Simulation summary

crystal & symmetry & case & theory & remark & result & expt. \\
\hline
Cd1 Se3 Zn2 & Cm, monoclinic & Cm ordering & PET-MAD-S 1.6 (machine-learned potential) & - & E_form -0.8 eV atom⁻¹ & - \\
cubic BN & - & - & DFT (PBE) & - & E_form -1.2 eV atom⁻¹ & formation enthalpy -266.8 kJ/mol (cubic (c-BN), 298 K, fluorine combustion calorimetry) \\
Fe1 Mn1 Ni2 & Pmmm, orthorhombic & - & r2SCAN meta-GGA & - & total magnetic moment per atom 2.1 Bohr magnetons per atom & - \\
Ge2 O6 Sn1 Zr1 & P4/mmm, tetragonal & at 8 GPa & r2SCAN meta-GGA & - & lattice parameter along the a axis 4.019 Å; c-axis length 7.973 Å; theoretical density 5.819 g/cm3; avg. NN distance r_NN 2.153 Å; mean Ge-site bond distance (CN = 12) 2.834 Å & - \\
ordered W₀.₅Mo₀.₅S₂ & P6̄m2, hexagonal & +2.25% (0001) biaxial strain, out-of-plane dimension fixed & GFN1-xTB (tight binding) & doubtful: it relaxed to a cell whose proportions differ from the given one's by over 8% & lowest ω_opt(Γ) (< 0 if imaginary) 20.37 cm^-1 & - \\
Mg3 Se2 Te1 & P3m1, trigonal & +1.5% (0001) biaxial strain, out-of-plane dimension fixed & DFT (PBEsol) & - & avg. NN distance r_NN 2.625 Å; distance from magnesium to the closest atom in its first coordination shell 2.589 Å; longest Mg–X distance (X = first-shell neighbor) 2.820 Å & - \\
Al5 Ir1 & R3̄c, rhombohedral & (0001)-plane biaxial strain: +0.8% & DFT (PBEsol) & - & lattice strain perpendicular to the (0001) planes -0.889 % & - \\
ordered KBr₀.₅I₀.₅ & P4/mmm, tetragonal & - & DFT (PBEsol) & - & ε(0) 6 & - \\
In1 Li2 Lu1 O4 & I4̄m2, tetragonal & - & DFT (PBEsol) & - & ε(0) 24 & - \\
Li4Fe3CoO8 & R-3m & - & DFT-LDA & - & electronic density of states near the Fermi level (within about 0.4 eV) 0.616 states/eV per atom; spin polarisation near the Fermi level -71.64 %; highest spin magnetic moment among all atomic sites 1.029 μB & - \\
Ag3 Cu2 Ni1 Sn2 & Amm2, orthorhombic & - & r2SCAN meta-GGA & doubtful: it includes the strain energy of another functional's geometry & E_form 0.1 eV atom⁻¹ & - \\
NiAs-type CrTe & P63/mmc & +2% uniaxial strain along [11-20], other dimensions held & DFT (PBEsol) & - & total magnetic moment per atom 1.7 Bohr magnetons per atom & unstrained CrTe (P63/mmc): saturation moment per atom 1.2 μB \\
S2 W1 & P6₃/mmc, hexagonal & under uniaxial strain of +0.75% in the [11̄00] direction & GFN1-xTB (tight binding) & doubtful & electron band mass 0.58 mₑ & - \\
GeZrO4 & P-4m2 & - & GW (G₀W₀@LDA) & - & theoretical minimum direct band gap 2.034 eV & - \\
Cd1 Cu3 O4 & P3m1, trigonal & - & DFT (PBE) & - & lattice parameter along the a axis 3.275 Å; c-axis length 11.09 Å; theoretical density 5.916 g/cm3; avg. NN distance r_NN 1.989 Å & - \\
ordered InTe₀.₅S₀.₅ & Fmmm, orthorhombic & under uniaxial strain of -1.6% in the [001] direction & r2SCAN meta-GGA & - & average volume per atom 30 Å^3/atom & - \\